DFT results

Within MACE-MPA-0 (machine-learned potential), Sn2Au2InPd (No. 160) is found to have an elastic stiffness coefficient c44 of 5.49 GPa, a Poisson's ratio νH in the Hill approximation of 0.459, a speed of sound (longitudinal, polycrystalline) of 2.615 km s⁻¹, an isotropic aggregate VS of 0.718 km s⁻¹ and a θD^el of 85.04 K. Within MACE-MPA-0 (machine-learned potential), TaSiSb (P4/nmm) is found to have a mean atomic volume of 18 Å³ per atom.